Calculated properties

r2SCAN+rVV10 with HSE06 band edges predicts that zirconium replacing molybdenum in 2H-molybdenum disulfide [P6_3/mmc, #194] has a highest stable charge state of 0.00 e and a lower limit of the stable charge states of -2 e.